Computed values

## Si in P63/mmc, hexagonal-diamond structure, in shear on (10-10) along [-12-10], other stresses relaxed
r2SCAN results
separation of the neighboring silicon atoms pulled apart most when sheared to 0% strain: 2.351 Å
separation of the neighboring silicon atoms pulled apart most when sheared to 1.4% strain: 2.356 Å
separation of the neighboring silicon atoms pulled apart most when sheared to 3.5% strain: 2.365 Å
separation of the neighboring silicon atoms pulled apart most when sheared to 7% strain: 2.378 Å
separation of the neighboring silicon atoms pulled apart most when sheared to 10.5% strain: 2.390 Å
separation of the neighboring silicon atoms pulled apart most when sheared to 14% strain: 2.399 Å